Simulation summary

SiO2(101) (α-cristobalite, 4.9 single silanols/nm²), reaction O-GaMe2* + AcOH → O-GaMe(OAc)* + CH4 (co-reactant's ligand exchange; following O-H* + GaMe3 → O-GaMe2* + CH4; the grafted Ga is bonded to one O and one OH of the surface), 1.63 nm² surface cell
functional: transition-state theory on rev-vdW-DF2//r2SCAN+rVV10
remark: r2SCAN+rVV10 missed its lab check on barriers
log10(k/s⁻¹) from the adsorbed state at 300 °C: 7.1
log10(k/s⁻¹) from the adsorbed state at 400 °C: 7.9